Calculations on DyPtBi (space group F-43m) (+0.5% biaxial strain in the (001) plane) with AM05+U (remark: doubtful: the cells may be in different spin or electronic states, so their differences needn't come from the stated change) yield a net spin moment of 1.67 μB/atom.

When unstrained Fe3Pt (Cu3Au type, Pm-3m) is measured, the saturation moment per atom is 2.24 μB (0 K, ordered state). Calculations on L12 Fe$_3$Pt (space group Pm-3m) (-1% biaxial strain in the (001) plane) with GGA-PBEsol yield a net spin moment of 2.09 μB/atom.